Calculated properties

Nb$_{2}$TiO$_{7}$(001) surface [P$\bar{1}$]; DFT-r2SCAN; ionization potential 6.8 eV
V$_{2}$NiO$_{6}$ [Pbam]; r2SCAN+U (remark: the magnetic order is undecided); magnetic moment 0.2 μB/atom
K5Ba3Bi4Hf4O24 [P-43m]; a learned potential, on a structure that the potential relaxed and DFT didn't; volume by a learned potential, on a structure that it relaxed and DFT didn't 14.18 Å³ per atom; formation energy by a learned potential, on a structure that it relaxed and DFT didn't -2.384 eV per atom; energy above rivals by a learned potential, on a structure that it relaxed and DFT didn't 21 meV per atom
Mo$_{6}$ThSe$_{8}$ [R$\bar{3}$]; DFT-r2SCAN; density 7.66 g/cm³; energy above competing phases -2 meV/atom; cohesive energy 4.85 eV/atom